Task: estimate the r²SCAN result for La₃NiGa₃Sn₂ (space group P-62m, No. 189).
Answer: E_f -0.66 eV atom⁻¹